DFT results

- Na2HfSb2 (P-3m1, #164): DFT (r2SCAN) mass per unit volume 5.66 g cm⁻³, ΔE vs. competing phases 110 meV per atom, cohesive energy 3.20 eV/atom, DOS at EF 0.09 per eV per atom
- Ge3Se2Br2 (Cm, #8): r²SCAN+rVV10 mass per unit volume 4.78 g cm⁻³, cohesive energy 3.26 eV/atom
- SrSiF6 (R-3m, #166): DFT (r2SCAN) mass per unit volume 4.10 g cm⁻³, ΔE vs. competing phases -106 meV per atom, cohesive energy 5.28 eV/atom
- AgGaTeSe (Pmm2, #25): DFT (r2SCAN) mass per unit volume 5.75 g cm⁻³, ΔE vs. competing phases 54 meV per atom, cohesive energy 3.01 eV/atom, DOS at EF 0.02 per eV per atom